amorphous In-Ga-O with In:Ga = 2:1, In atom (bonded to 6 O at 2.16 to 2.31 Å), defect-free, quenched sample 8 / HSE06 on r2SCAN geometries (remark: such values missed their lab check, which had only other elements; a learned potential made the glass) / indium-115 quadrupolar coupling C_Q 227 MHz
wurtzite aluminium nitride, Ir atom occupying an Al lattice site, net spin 2 μB at charge 0 and 3 μB at charge -1 / HISS + one-dimensional multiphonon theory with HSE06 coupling (remark: depends on where the coupling is taken; such values missed their lab check badly, and real capture can be far faster) / direct nonradiative multiphonon electron capture cross section at T = 300 K, initial charge state 0 8.8e-22 cm²
AlCpCl2 adsorbed on Al-terminated NiAl(100) / r2SCAN+rVV10//rev-vdW-DF2 (remark: the same calculation in rev-vdW-DF2 missed its lab check on binding energies; an adsorbate's ring lies on the surface, and has nearly left its metal; some starts fell apart, so it may be short-lived) / adsorption Gibbs free energy ΔG_ads(T, p) at T = 200 °C and p = 10 Pa, harmonic approximation -1.81 eV / adsorption Gibbs free energy ΔG_ads(T, p) at T = 300 °C and p = 10 Pa, harmonic approximation -1.50 eV / adsorption Gibbs free energy ΔG_ads(T, p) at T = 400 °C and p = 10 Pa, harmonic approximation -1.19 eV
a-InGaZnO (In:Ga:Zn = 10:1:1), Zn atom (bonded to 4 O; to 5 O without the defect; 2.51 Å from the defect) at interstitial H (charge -1; as H on metal; nearest metals In at 1.9 Å, In at 2.0 Å, Zn at 2.5 Å, In at 3.0 Å and In at 3.6 Å) / r2SCAN (remark: such values missed their lab check; a learned potential made the glass; usually not the lowest form at this charge) / ⁶⁷Zn quadrupole coupling C_Q (eQV_zz/h) -22.8 MHz / η (EFG) 0.80
HfN (Fm-3m), Sb on Hf's site / r2SCAN / partial charge on antimony from Bader analysis 1.59 e / Sb site moment, m(Sb) 0 Bohr magnetons / Ω_rel 6.5 Å^3 / d_min(Sb-N) 2.32 angstrom
alpha-gallium mononitride, B atom occupying a Ga lattice site complexed with a Mn atom occupying a Ga lattice site, charge +2, spin 1, about Cs symmetry, nucleus: B with 3 N at 1.53 Å, part of the defect, 3.64 Å from the atom with the most spin / r2SCAN on HSE06 geometries (remark: in a test radical the isotropic part was over 25% off the all-electron value) / isotropic ¹¹B hyperfine coupling constant -0.10 MHz / axial part b of the boron-11 hyperfine tensor (where A∥ = a + 2b) 0.53 MHz
Zr₂Al₂O₇ in the amorphous state, one Ar atom / PBE0-D3(BJ) on r2SCAN+rVV10 geometries (remark: not checked against measurements; a learned potential made the glass) / solution energy E_sol at the lowest-energy site (gas-phase reference, negative = bound, median over 5 simulation cells) 1.32 eV
hydrogen-occupied oxygen vacancy (one H) in a-In-Sn-Zn-O, metal atomic ratio In:Sn:Zn = 4:1:1 / DD-PBE0 (remark: a learned potential made the glass; not checked against measurements; some of its traps are shallow in r2SCAN, and may ionise in a larger cell; leaves out sites that trap nothing; at some sites another trap is over 1 eV lower) / standard deviation of the ε(+1/-1) transition level across defect sites 0.35 eV / standard deviation over sites of the transition level ε(+1/-1), including any exothermic hop at each charge 0.33 eV
low-cristobalite SiO₂(101) covered with OCH₃ at an areal density of 4.9 nm⁻², O atom (in OH; bonded to H, and to C of the surface; accepting an H bond from O, donating an H bond to O) of reacted H2O (split into CH4O (with CH3 from the slab, with no bond to the surface) and H (on O)), coverage 0.61 per nm² / r2SCAN ΔSCF on r2SCAN+rVV10 geometries (remark: its lab check passed, but had no case like this; other products may be lower) / O 1s binding energy (referenced to the vacuum level of the adsorbate-free surface, calibrated to one measured line) 537.70 eV / binding energy offset of the oxygen 1s photoemission peak from the substrate's own peak 0.85 eV / initial-state component of the O 1s binding energy shift with respect to the substrate line 0.27 eV / ΔBE_final(O 1s) vs. substrate peak 0.58 eV
c-boron nitride, C atom occupying a N lattice site complexed with a C atom occupying a N lattice site, charge -1, spin 1/2, about C2v symmetry, nucleus: N with 4 B at 1.55 to 1.58 Å, 2.56 Å from the atom with the most spin, mean of 4 alike / HSE06 / ¹⁴N isotropic hyperfine coupling constant 1.73 MHz / ¹⁴N dipolar HFCC A_dip (A∥ = A_iso + 2A_dip) 0.75 MHz / ¹⁴N quadrupole coupling constant e²qQ/h -0.23 MHz / quadrupole asymmetry parameter 0.14 / net unpaired spin inside the atomic Voronoi polyhedron 0.011 electrons / s-orbital spin population in the atom's PAW sphere 0.001 electrons
HBr-mediated W–O bond scission in the WO₃ model cluster WO₂(OH)-OWO₂OH in water, 3 further explicit waters, etchant at 1 mol/L, its parts already together, a path on which the metal first binds the new group / PBE0-D3(BJ)/SMD//B3LYP-D4 (remark: this method missed its lab check; includes the metal's uptake of water; the metal may hold too few waters; forms with a further bridge, which can be much lower, were left out) / complexation free energy at 25 °C (reactant complex minus separated reactants) -10.5 kJ/mol / free energy of the W–Br bond-forming transition state TS1 relative to the isolated reactants at 25 °C 5.4 kJ/mol / Gibbs energy change at 25 °C from the separated reactants to the first intermediate (bond uncleaved, metal bearing a new group other than water) -18.9 kJ/mol / ΔG(TS2, 2 H transfers) vs. separated reactants at 25 °C 30.1 kJ/mol / ΔG of the second intermediate vs. separated reactants (bond intact, new ligand other than H2O on the metal, 25 °C) 4.7 kJ/mol / G(TS3, W-O breaking) − ΣG(isolated reactants) at 25 °C 29.2 kJ/mol
amorphous Ga-Zn oxide (Ga:Zn = 2:1), Ga atom (bonded to 5 O at 1.85 to 2.11 Å), defect-free, quenched sample 5 / r2SCAN (remark: such values missed their lab check; a learned potential made the glass) / ⁷¹Ga QCC (C_Q) -20.9 MHz / η (EFG) 0.42
a-InGaZnO (In:Ga:Zn = 2:3:1), O atom (bonded to 1 In, 1 Ga and 1 Zn; 2.74 Å from the defect) at interstitial H (charge -1; as H on metal; nearest metals Zn at 1.6 Å, Zn at 1.8 Å, In at 2.6 Å, Ga at 3.1 Å and Ga at 3.4 Å) / r2SCAN (remark: not checked against measurements; a learned potential made the glass; usually not the lowest form at this charge; includes a lasting rearrangement of the glass; without the cell's charged background, about 0.2 eV higher per unit of positive charge; with the core hole its sign may differ) / initial-state oxygen 1s core-electron binding energy minus its mean value in the film without defects 0.00 eV / O 1s binding energy shift without final-state effects, relative to the same atom in the absence of the defect -0.03 eV
amorphous In-Zn-O with In:Zn = 5:1, O atom (bonded to 4 In; 3.98 Å from the defect) at an O vacancy holding one H (charge +1; as H on metal; the missing O was bonded to 3 In; nearest metals In at 2.0 Å, In at 2.0 Å, In at 2.2 Å, Zn at 3.3 Å and In at 3.6 Å) / r2SCAN (remark: such values missed their lab check; a learned potential made the glass) / ¹⁷O quadrupole coupling constant (C_Q) -3.06 MHz / η (EFG) 0.62
amorphous SiO2 on monolayer MoS2, O atom (bonded to 2 Si at 1.62 to 1.65 Å with an angle of 119°; 2.7 Å from the defect's centre; 6.0 Å into the amorphous SiO2 from the other interface) at an O vacancy (charge 0; 7.6 Å into the amorphous SiO2 from the interface) in a stack / r2SCAN ΔSCF on HSE06+D3(BJ) geometries (remark: atoms' shifts narrowly missed their lab check; one small model of the interface) / O 1s binding energy shift relative to the average inside the defect-free amorphous SiO₂ -0.27 eV
amorphous As2Se3, one CH4 molecule, at one cell's lowest site, centred 2.72 Å from the nearest atom of the undisturbed glass, closest contact H to Se 3.02 Å / PBE0-D3(BJ) on r2SCAN+rVV10 geometries (remark: not checked against measurements; a learned potential made the glass) / insertion energy (from the gas phase, negative when bound) -0.33 eV